Calculated properties

[DFT (PBEsol)] copper dialuminide [No. 140], indium atoms randomly occupying aluminum lattice sites, 24.8 defects per 100 lattice sites, i.e. 37% of the Al sublattice: RMS atomic displacement from lattice sites = 0.13 Å, largest principal lattice strain in any cell vs. the perfect crystal at the same volume (±2 points) = 1.1 %
[DFT (PBEsol)] nickel monosilicide [No. 62], hafnium atoms randomly occupying silicon lattice sites, 12.0 defects per 100 lattice sites, i.e. 24% of the Si sublattice (remark: the lattice partly rebuilt itself on relaxing; a cell changed shape, which a film might not allow; not fully relaxed): RMS atomic displacement from lattice sites = 0.71 Å, largest principal lattice strain in any cell vs. the perfect crystal at the same volume (±2 points) = 13.1 %
[DFT (PBEsol)] molybdenum [No. 229], indium atoms randomly occupying molybdenum lattice sites, N_defects/N_sites = 3.0/100: RMS atomic displacement from lattice sites = 0.04 Å, largest principal lattice strain in any cell vs. the perfect crystal at the same volume (±2 points) = 0.1 %